MgAg2GeTe4(100) surface in I-42m, 9.5 Å film by r2SCAN => CBM depth below vacuum 4.87 eV
BaYAgSSe2 in Cmcm by PBEsol => harmonic average of the effective mass of holes over crystal directions 0.391 m_0
Ba2V3O9 in P21 by PBEsol => enthalpy of formation -2.75 eV/atom
LiLa2O3H(010) surface in Immm, 5.6 Å film by PBEsol => CBM depth below vacuum 1.95 eV
Nb2W2Mo(110) surface in Fmm2, 6.5 Å film by HISS => D(E) averaged from about 0.2 eV below to about 0.2 eV above EF 0.711 states/eV per atom
AlIn2Se3 in P1, sheet, 1 layer by GW (G0W0 from r2SCAN) => calculated bandgap energy 3.69 eV
Ga3Al2As5 in I-4m2, (100) surface, 4.0 Å film by r2SCAN => CBM depth below vacuum 3.61 eV
YIn2SnSe4 in P2/m, neutral Se-on-Sn antisite, 32-atom cell by r2SCAN (remark: doubtful: the cell's symmetry or starting geometry may have kept it from a lower structure) => average nearest-neighbor outward relaxation at the defect site 0.011 Å, largest atomic shift in the host crystal 0.455 Å
A15 Mo3Ge in Pm-3n, Al substituting for Ge, 12.5% Al by r2SCAN+rVV10 => D(E) averaged from about 0.4 eV below to about 0.4 eV above EF 0.480 states/eV per atom
Sc5Se4S in I4/m, neutral antisite Sc on the Se sublattice, 30-atom cell by r2SCAN => average nearest-neighbor outward relaxation at the defect site 0.002 Å, largest atomic shift in the host crystal 0.450 Å
CsMnAs in P4/nmm, neutral antisite Mn on the As sublattice, 24-atom cell by r2SCAN => spin polarization near the Fermi level -4.80 %, net spin magnetization integrated over the cell 5.972 Bohr magnetons, largest local magnetic moment (spin contribution) 4.467 Bohr magnetons
K2ScBiTe4 in P2/m, Sn atom occupying a Bi lattice site, 1 in 4 by r2SCAN+rVV10 (remark: doubtful: the moment doesn't fit the electron count, so bands are partly filled on this k-mesh) => net spin magnetization integrated over the cell 0.660 Bohr magnetons, largest local magnetic moment (spin contribution) 0.101 Bohr magnetons
HfMnSi in Pnma, As atom occupying a Si lattice site, 25% As by r2SCAN => D(E) averaged from about 0.4 eV below to about 0.4 eV above EF 0.592 states/eV per atom, spin polarization near the Fermi level -21.37 %, net spin magnetization integrated over the cell 9.719 Bohr magnetons, largest local magnetic moment (spin contribution) 2.784 Bohr magnetons
Zr2Pd9Ga in P4/mmm, Ta atom occupying a Zr lattice site, 1 in 4 by PBEsol => substitutional energy 1.17 eV
ZrTa3Nb4 in P4/mmm, neutral vacancy on the Ta sublattice (site 2 of 3), 32-atom cell by PBEsol => D(E) averaged from about 0.4 eV below to about 0.4 eV above EF 1.294 states/eV per atom
Ge3Bi2S6 in R3m by r2SCAN+SOC => D(E) averaged from about 0.4 eV below to about 0.4 eV above EF 0.208 states/eV per atom
InGa3PAs3 in R3m, (11-20) surface, 6.1 Å film by SOGGA => calculated bandgap energy 0.33 eV
MgSc2Ir(110) surface in Fm-3m, 9.4 Å film by r2SCAN => surface formation energy 1.33 J/m2
In3GaP2Sb2 in Pm, neutral vacancy on the In sublattice (site 1 of 3), 32-atom cell by mBEEF => D(E) averaged from about 0.4 eV below to about 0.4 eV above EF 0.155 states/eV per atom
Ag4Cu in P4/mmm, (110) surface, 6.1 Å film by HSE06 => calculated bandgap energy 0.00 eV
Ge3Si3N8 in P-6 by r2SCAN => E_onset (α = 10 μm⁻¹) 5.331 eV, power reflection coefficient at 589 nm 12.88 %, RI at 589 nm 2.119, optical extinction coefficient at a wavelength of 589 nm 0.000, RI at 193 nm 2.654, optical extinction coefficient at a wavelength of 193 nm 0.549
Ti3Mo3Ge2Si in P31m, neutral antisite Ti on the Ge sublattice, 27-atom cell by PBEsol => D(E) averaged from about 0.4 eV below to about 0.4 eV above EF 0.774 states/eV per atom
Sr2Rh4BiSb3 in C222, neutral vacancy on the Sb sublattice (5-fold site), 30-atom cell by HSE06 => D(E) averaged from about 0.4 eV below to about 0.4 eV above EF 0.459 states/eV per atom
CsTi5Se8 in C2/m by HSE06 => D(E) averaged from about 0.4 eV below to about 0.4 eV above EF 0.343 states/eV per atom
monoclinic WO3 in P21/c by vdW-DF-cx => calculated largest spacing between adjacent energy levels near the Fermi level 1.347 eV, calculated gap between the highest occupied and lowest unoccupied levels 1.347 eV; vs lab value: band gap = 2.7 eV (indirect)
Pb5SSe2Te2 in C2/m, (010) surface, 6.6 Å film by WC => calculated bandgap energy 0.00 eV
LaRhPdSi2 in I-4m2 by PBEsol => D(E) averaged from about 0.2 eV below to about 0.2 eV above EF 0.767 states/eV per atom, G_Hill 56.43 GPa, Young's modulus (Voigt–Reuss–Hill average) 148.5 GPa, single-crystal elastic constant C11 191.4 GPa, single-crystal elastic constant C12 77.73 GPa, single-crystal elastic constant C13 118.9 GPa
Mg4IrCu2, slab cut parallel to the (0001) plane, about 14 Å thick (on the ordered crystal's own axes), with Al for the outermost Mg by vdW-DF-cx => calculated bandgap energy 0.00 eV
rhombohedral double perovskite Ba2BiTaO6, Re atom occupying a Ta lattice site, 1 in 4 by PBEsol => net spin magnetization integrated over the cell 2 Bohr magnetons, largest local magnetic moment (spin contribution) 0.990 Bohr magnetons
BaCa3Al8 in Cm, Zn atom occupying an Al lattice site (site 2 of 4), 1 in 24 by SG4 (remark: doubtful: it includes the strain energy of another functional's geometry) => substitutional energy 0.17 eV
TiSn3S4Te4 in Cm, neutral vacancy on the S sublattice (site 3 of 3), 24-atom cell by r2SCAN => average nearest-neighbor outward relaxation at the defect site 0.012 Å
Sn5Se4 in P21/c by optB88-vdW => calculated gap between the highest occupied and lowest unoccupied levels 0.000 eV